DFT results

| crystal | symmetry | method | remark | result |
|---|---|---|---|---|
| SrCuBi | P6_3/mmc, No. 194 | r2SCAN+rVV10 | only rough, in a semimetal | ω_p,mid/ω_p,max (principal values) 1 |
| BaPd | Cmcm, No. 63 | r²SCAN | - | ω_p,mid/ω_p,max (principal values) 0.71; flat-surface solar absorptance 53 %; light transmittance τ_v of a layer of thickness 10 nm under daylight illumination 38 %; Q_LSP (−ε′/ε″) at 633 nm 0.00; reflectance R at λ = 633 nm 42 %; difference in reflectivity between polarization directions at a wavelength of 633 nm 15 points |
| La2Pd5Ga3 | Ibam, No. 72 | r²SCAN | - | ω_p,mid/ω_p,max (principal values) 0.91; flat-surface solar absorptance 39 %; light transmittance τ_v of a layer of thickness 10 nm under daylight illumination 30 %; Q_LSP (−ε′/ε″) at 633 nm 0.28; reflectance R at λ = 633 nm 56 %; difference in reflectivity between polarization directions at a wavelength of 633 nm 3 points |
| NiAs-type BeTe | - | r2SCAN+rVV10 | - | ω_p,mid/ω_p,max (principal values) 0.70; flat-surface solar absorptance 57 %; light transmittance τ_v of a layer of thickness 10 nm under daylight illumination 15 %; Q_LSP (−ε′/ε″) at 633 nm 0.00; reflectance R at λ = 633 nm 50 %; difference in reflectivity between polarization directions at a wavelength of 633 nm 0 points |